Calculated properties

We ran harmonic transition-state theory on optB88-vdW//rev-vdW-DF2 on the reaction Mo((CH3)3CNH)((CH3)3CN)N* → Mo((CH3)3CN)N* + (CH3)3CNH* on Mo/N-terminated β-Mo2N(001) (remark: the same calculation in rev-vdW-DF2 missed its lab check on barriers; the program warned about an electronic state) and found that its log10 of the backward rate constant in s⁻¹ (300 °C, per site at unit coverages) is 9.6.
When the reaction Ni(EtCp)* → Ni(cyclo[C(CHCH3)CHCHCHCH])* + H* on Ni(111) is calculated with harmonic transition-state theory on rev-vdW-DF2 (remark: this method missed its lab check on barriers; an adsorbate's ring lies on the surface, and has nearly left its metal), the log10 of the backward rate constant in s⁻¹ (300 °C, per site at unit coverages) is 5.5.
We ran harmonic transition-state theory on r²SCAN+rVV10//rev-vdW-DF2 on Ni(CH2CHCH2)* dissociation to Ni(CH2CHCH)* and H* on the Al/Ni-terminated NiAl(110) surface at a preadsorbed Al(CH3) coverage of 6.4 nm⁻² (supercell area of 0.94 nm²) (remark: the same calculation in rev-vdW-DF2 missed its lab check on clean surfaces' barriers; the layer rearranges into a higher form than its reference, and a lower one may exist; an adsorbed state may be short-lived) and found that its log10 of the backward rate constant in s⁻¹ (300 °C, per site at unit coverages) is 10.1.
When the reaction SiH3OC(CH3)(CHC(CH3)(O))* → acac* + SiH3* on Pt(111) (acac: acetylacetonate) is calculated with harmonic transition-state theory on optB88-vdW//rev-vdW-DF2 (remark: the same calculation in rev-vdW-DF2 missed its lab check on barriers; the path may rise further; it probably has a faster way to split; only an estimate, as no saddle converged; further bonds break past the saddle), the log10 of the backward rate constant in s⁻¹ (300 °C, per site at unit coverages) is 9.8 and the log10 of the reaction probability per collision from the gas (300 °C) is 0.0.
When N2O* → N2* + O* on acac-precovered Ir(111) (3.1 acac/nm²) (1.61 nm² cell, acac: acetylacetonate) is calculated with harmonic transition-state theory on rev-vdW-DF2 (remark: this method missed its lab check on clean surfaces' barriers; the layer rearranges into a lower form than its reference; the layer has a lower arrangement that the search missed; the search may have missed a lower arrangement of the layer), the log10 of the backward rate constant in s⁻¹ (300 °C, per site at unit coverages) is 0.3.
When the dissociation of MoO2* into MoO* and O* on the Si-terminated Mo3Si(110) surface precovered with 14.8 Si atoms/nm² (supercell area of 1.35 nm²) is calculated with harmonic transition-state theory on rev-vdW-DF2 (remark: this method missed its lab check on clean surfaces' barriers; the surface itself rearranges; an adsorbed state may be short-lived; the layer has a lower arrangement that the search missed; the saddle has no imaginary mode on a rigid slab; a lower path, on which other bonds change too, may exist; the barrier may be too low, as DFT didn't follow the whole path), the log10 of the backward rate constant in s⁻¹ (300 °C, per site at unit coverages) is 0.3.
We ran harmonic transition-state theory on rev-vdW-DF2 on SiH3N(C(CH3)(NCH3))(CH3)* → Me-amd* + SiH3* on the Co(0001) surface (Me-amd: N,N'-dimethylacetamidinate) (remark: this method missed its lab check on barriers; it probably has a faster way to split; only an estimate, as no saddle converged; a reactant or product has no intact minimum) and found that its log10 of the backward rate constant in s⁻¹ (300 °C, per site at unit coverages) is -7.8.
When the reaction HfCp2Cl2* → Hf(cyclo[CCHCHCHCH])CpCl2* + H* on Si-terminated HfSi(210) (axes b < c < a) is calculated with harmonic transition-state theory on r²SCAN+rVV10//rev-vdW-DF2 (remark: the same calculation in rev-vdW-DF2 missed its lab check on barriers; an adsorbate's ring lies on the surface, and has nearly left its metal), the log10 of the backward rate constant in s⁻¹ (300 °C, per site at unit coverages) is 6.3.